| crystal | symmetry | case | theory | result |
|---|---|---|---|---|
| W4S3Se5 | Cm | +1.5% biaxial strain in the (100) plane, other dimensions held | PBE+D3(BJ) | mean distance to the nearest neighbour 2.472 Å; shortest distance from Se to its first shell of neighbours 2.538 Å; longest distance from Se to its first shell of neighbours 2.546 Å |
| MgCr7O12 | Im-3 | - | PBE+U | magnetic moment 1.00 μB/atom |